Computed values

crystal & theory & remark & log10 of the rate constant in cm³ molecule⁻¹ s⁻¹ (100 °C, high-pressure limit) & log10 of the rate constant in cm³ molecule⁻¹ s⁻¹ (200 °C, high-pressure limit) & log10 of the rate constant in cm³ molecule⁻¹ s⁻¹ (300 °C, high-pressure limit) & log10 of the rate constant in cm³ molecule⁻¹ s⁻¹ (400 °C, high-pressure limit) \\
\hline
the gas-phase insertion RhH(CO)4 + SiH2 → Rh(SiH3)(CO)4 & transition-state theory with Eckart tunneling on PW6B95-D3(BJ)//ωB97X-D3(BJ) & the same calculation in ωB97M-V missed its lab check on rates; a lower saddle may exist; overstated, as the saddle lies below the reactants; may be far slower at low pressure & -9.4 & -9.3 & -9.4 & -9.6 \\